Calculated properties

* rock-salt tin(II) telluride: vdW-DF-cx volumetric mass density 6.51 g/cm³, ΔE vs. competing phases -59 meV/atom, D(EF) 0.00 per eV per atom [observed: density 6.45 g/cm³ (cubic)]
* AgTi2(PO4)3 in R-3c: HSE computed smallest direct band-gap energy Eg,dir 3.73 eV
* MoSe2O7 in P1: r²SCAN net spin moment 0.00 μB per atom
* GaSr6Ge in P-6: r²SCAN formation energy -0.33 eV/atom